Computed values

When the polar Pca2₁ phase of ZrO₂ with 3.12 cat.% Sr and compensating vacancies on 1.56% of O sites (film orientation (111), +3% biaxial strain, single quasi-random Zr₃₁SrO₆₃ supercell, lowest unconstrained path located for switching 32 formula units) is calculated with HSE06 on r2SCAN+rVV10 geometries, the calculated electronic band gap (at the transition state) is 5.3 eV. We ran DFT (LDA) on Al/Ta co-substituted HfO₂ (monoclinic, P21/c) with cation fractions of 6.25% and 6.25%, respectively (in-plane lattice fixed to the polar phase's (001) plane at +2% biaxial strain, most stable orientation of this phase, one Hf₂₈Al₂Ta₂O₆₄ special quasirandom structure) (remark: not checked against measurements) and found that its calculated electronic band gap (counting any defect levels) is 3.6 eV. When polar orthorhombic (Pca21) HfO2 with Sr on 3.12% of the cation sites and compensating vacancies on 1.56% of the O sites ((111) film at +1% biaxial strain, one quasi-random Hf31SrO63 cell, lowest unconstrained path found for polarization reversal in 32 formula units) is calculated with HSE06 on r2SCAN+rVV10 geometries, the calculated electronic band gap (at the transition state) is 6.0 eV. When AlN in the flat-layer P6_3/mmc-type hexagonal structure (planarity imposed), 50% of cation sites occupied by Er (zero pressure, one Al₂₄Er₂₄N₄₈ SQS) is calculated with DFT-PBEsol (remark: the same calculation in HSE06 missed its lab check; 4f levels left out), the calculated electronic band gap (counting any defect levels) is 1.2 eV.